| crystal | symmetry | functional | enthalpy of formation [eV/atom] |
|---|---|---|---|
| PrLiO2 | P21/c | MACE-MPA-0 (machine-learned potential) | -2.89 |
| β-Mo2HfO8 | C2/c | GGA-PBEsol | -2.43 |